o-HfO2 in Pca2_1, No. 29, C_Hf defect
functional: r2SCAN with HSE06 band edges + a polaron self-interaction correction
remark: the host's gap may be too narrow; the carriers probably lie mostly on the host's atoms
trap level E_t − E_v (+1/0): 1.05 eV
trap depth E_c − E_t (+1/0): 5.04 eV